Simulation summary

Compound & Case & Functional & Result \\
\hline
the intermediate in the aqueous cleavage of the Si-C bond of Si(OH)3-CH2CH2SiH3 (a cluster model of SiC or SiCO) by OH⁻ & 3 further explicit waters, etchant at 1 mol/L, associative path; at this point: adduct & B3LYP-D4/C-PCM & Si–C(leaving group) distance 1.897 Å \\
reactant complex of the gas-phase reaction Ru(tmm)(CO)2 + Si(CH3)(OSiH3)3 → Ru(Si(OSiH3)3)(CH3)(tmm)(CO)2 & singlet; second reactant: a molecular model of a methyl; surface modeled: a low-k organosilicate; tmm: trimethylenemethane & ωB97X-D3(BJ) & d(Si–C) for the bond broken by the reaction 1.84 Å; Mayer bond order of the reaction's scissile Si–C bond 1.22; Ru–Si separation for the bond created by the reaction 4.15 Å; Ru-Si Mayer bond order (bond formed by the reaction) 0.00; Ru–C separation for the bond created by the reaction 4.45 Å; Ru-C Mayer bond order (bond formed by the reaction) 0.00 \\